Calculated properties

crystal, symmetry, case, functional, remark, total spin moment m_s of the cell [μB], highest spin magnetic moment among all atomic sites [μB]
orthorhombic O9 Pb3 Ti2 Zr1, Pmm2, "fluorine replacing oxygen (FO) (site 2 of 6), substitution level 1/18", HSE06 hybrid DFT, doubtful, 0.000, 0.000
S1 Se7 Sn4, -, "neutral vacant tin site (VSn) (site 4 of 4) in a sheet, 36 atoms per supercell", DFT (PBE), -, 2, 0.361
O1-NiO2, -, "neutral fluorine at an interstitial site (F_i), 27 atoms per supercell", PBE+D3(BJ), -, 0.968, 0.175
TiSiO4, P21, "N substituting for O (site 3 of 4), 4.17% N", r2SCAN+D3(BJ), -, 1, 0.546